DFT results

At the r2SCAN meta-GGA level, monoclinic CaO₈Sb₂Sn (space group C2/m) (keeping the SrSnSb₂O₈ lattice) shows a calculated lowest direct bandgap of 2.015 eV. According to MACE-MPA-0 (machine-learned potential), Ce2CoRuSi2 (space group P-4m2) (remark: without LO-TO splitting) has a top zone-centre optical mode of 330 cm^-1. Experiment gives unstrained Bi2O3 (β, tetragonal, P-421c) a band gap of 2.58 eV. At the r2SCAN meta-GGA level, epsilon-Bi2O3 (space group Pccn) (-1% uniaxial strain along [100]) shows a calculated lowest direct bandgap of 2.698 eV. According to MN12-L, tetragonal Ti-Pt-Al compound TiPt₂Al₅ (space group I4/mmm) (-1.2% axial strain in the [100] direction) has a D(E) averaged from about 0.2 eV below to about 0.2 eV above E_F of 0.270 states/eV per atom. At the GGA-PBEsol level, Zn5Ir6Al (space group Immm) shows a cell volume per atom of 13.4 Å³/atom. At the r2SCAN meta-GGA level, α-ThSi2-type LaSi₂ shows a D(E) averaged from about 0.2 eV below to about 0.2 eV above E_F of 0.432 states/eV per atom. According to GGA-PBEsol, RuAgCo (space group P3m1) (remark: doubtful) has a D(E) averaged from about 0.2 eV below to about 0.2 eV above E_F of 0.939 states/eV per atom, a spin polarization ratio near the Fermi energy of -26.44 % and a maximum site-projected spin moment of 1.761 μB. According to GGA-PBEsol, orthorhombic C₆SiSn (space group Amm2) (remark: without LO-TO splitting) has a top zone-centre optical mode of 1646 cm^-1.